Computed values

[hybrid DFT (HSE06)] free-standing monolayer phosphorene (remark: such values missed their lab check): valence band maximum relative to the vacuum level = -5.46 eV
[rev-vdW-DF2] free-standing monolayer WS2 (2H) under 2% biaxial compression (remark: such values missed their lab check): valence band maximum relative to the vacuum level = -5.84 eV
[r²SCAN+rVV10] amorphous Al2O3 with 7.2 F per nm² (remark: one small patch, and a learned potential made the glass; the surface is metastable, as it has a lower form; a thin slab's edges, which may be those of its other face): valence band maximum relative to the vacuum level = -8.39 eV, conduction band minimum relative to the vacuum level = -3.87 eV
[r²SCAN+rVV10] Si(111), with one OH on each top Si atom (remark: an idealized termination; a thin slab's edges, which may be those of its other face): valence band maximum relative to the vacuum level = -4.35 eV, conduction band minimum relative to the vacuum level = -3.26 eV
[HSE06+D3(BJ)//r²SCAN+rVV10] bare Ge(100), with buckled dimers (p(2×2)) (remark: a thin slab's edges, which may be those of its other face): valence band maximum relative to the vacuum level = -5.05 eV, conduction band minimum relative to the vacuum level = -4.41 eV
[r²SCAN+rVV10] bare monoclinic HfO2(-111) (remark: a thin slab's edges, which may be those of its other face): valence band maximum relative to the vacuum level = -6.84 eV, conduction band minimum relative to the vacuum level = -2.36 eV
[r²SCAN+rVV10] bare monoclinic ZrO2(001) (remark: the surface is metastable, as it has a lower form; a thin slab's edges, which may be those of its other face): valence band maximum relative to the vacuum level = -7.34 eV, conduction band minimum relative to the vacuum level = -3.36 eV
[r²SCAN+rVV10] free-standing monolayer TiS3 (remark: such values missed their lab check): valence band maximum relative to the vacuum level = -5.59 eV
[r²SCAN+rVV10] bare β-Ga2O3(010) (remark: the surface is metastable, as it has a lower form; a thin slab's edges, which may be those of its other face): valence band maximum relative to the vacuum level = -6.41 eV, conduction band minimum relative to the vacuum level = -4.49 eV
[r²SCAN+rVV10] fluorinated rutile TiO2(110), with 5.2 terminal F and 5.2 bridging F per nm² (remark: this level lies at the slab's back; the surface is metastable, as it has a lower form; a thin slab's edges, which may be those of its other face): valence band maximum relative to the vacuum level = -9.07 eV, conduction band minimum relative to the vacuum level = -6.97 eV
[hybrid DFT (HSE06)] free-standing monolayer 1T-SnSe2 (remark: such values missed their lab check): valence band maximum relative to the vacuum level = -6.58 eV
[dielectric-dependent range-separated hybrid r²SCAN] free-standing monolayer antimonene (buckled honeycomb) (remark: such values missed their lab check): valence band maximum relative to the vacuum level = -5.63 eV
[r²SCAN+rVV10] bare monoclinic WO3(001) (remark: a thin slab's edges, which may be those of its other face): valence band maximum relative to the vacuum level = -8.24 eV, conduction band minimum relative to the vacuum level = -6.90 eV
[HSE06//r²SCAN+rVV10] GaN(10-10), with one F on each top Ga and one H on each top N (remark: a thin slab's edges, which may be those of its other face): valence band maximum relative to the vacuum level = -8.67 eV, conduction band minimum relative to the vacuum level = -4.81 eV
[hybrid DFT (HSE06)] free-standing monolayer GaS (remark: such values missed their lab check): valence band maximum relative to the vacuum level = -6.78 eV
[dielectric-dependent range-separated hybrid r²SCAN] free-standing monolayer h-BN (remark: such values missed their lab check): valence band maximum relative to the vacuum level = -7.85 eV
[r²SCAN+rVV10] monolayer MoSe2 (remark: a thin slab's edges, which may be those of its other face): valence band maximum relative to the vacuum level = -5.58 eV, conduction band minimum relative to the vacuum level = -4.01 eV
[HSE06+D3(BJ)//r²SCAN+rVV10] bare wurtzite ZnO(10-10) (remark: a thin slab's edges, which may be those of its other face): valence band maximum relative to the vacuum level = -6.70 eV, conduction band minimum relative to the vacuum level = -4.17 eV
[HSE06//r²SCAN+rVV10] amorphous SiO2 with 4.1 Si-CH3 per nm² (remark: one small patch, and a learned potential made the glass; a thin slab's edges, which may be those of its other face): valence band maximum relative to the vacuum level = -7.93 eV
[HSE06//r²SCAN+rVV10] amorphous Si3N4 with 4.3 F and 4.3 NH per nm² (remark: one small patch, and a learned potential made the glass; the surface is metastable, as it has a lower form; a thin slab's edges, which may be those of its other face): valence band maximum relative to the vacuum level = -6.89 eV, conduction band minimum relative to the vacuum level = -1.94 eV
[dielectric-dependent range-separated hybrid r²SCAN] free-standing monolayer 2H-MoTe2 (remark: such values missed their lab check): valence band maximum relative to the vacuum level = -5.40 eV
[hybrid DFT (HSE06)] free-standing monolayer BiOCl (remark: such values missed their lab check): valence band maximum relative to the vacuum level = -8.18 eV
[r²SCAN+rVV10] bare tetragonal SrTiO3(001), TiO2-ended (remark: the real surface's reconstruction is left out; a thin slab's edges, which may be those of its other face): valence band maximum relative to the vacuum level = -5.50 eV, conduction band minimum relative to the vacuum level = -3.78 eV
[r²SCAN+rVV10] monolayer MoS2 under 1.5% of biaxial tension (remark: a thin slab's edges, which may be those of its other face): valence band maximum relative to the vacuum level = -6.05 eV, conduction band minimum relative to the vacuum level = -4.64 eV